SrF2 (Fm-3m), on the lattice of HgF2 by GGA-PBEsol -> conduction-band effective mass 0.51 m_e
antifluorite sodium sulphide (Fm-3m), at 2 gigapascals by GLLB-SC -> conduction-band effective mass 0.37 m_e
Ta₃NbRu₄Sb₄ (P-43m) by GGA-PBEsol -> conduction-band effective mass 0.30 m_e
TiNiSi (F-43m), -1.2% uniaxial strain along [001] by GGA-PBEsol (remark: doubtful) -> conduction-band effective mass 0.90 m_e
Na2In2Se3S (Cm) by DFT-LDA (remark: doubtful) -> conduction-band effective mass 0.34 m_e
3C-silicon carbide by PBE+D3(BJ) -> conduction-band effective mass 0.29 m_e [lab value: electron mass = 0.31 m_e (zincblende)]
boron nitride (BN) (P-6m2), (0001) in-plane biaxial strain of -3% by non-SCC DFTB+LJ (tight binding) (remark: doubtful) -> conduction-band effective mass 0.70 m_e
B₂NP (P3m1), (0001) in-plane biaxial strain of +1.5% by GFN1-xTB (tight binding) -> conduction-band effective mass 0.63 m_e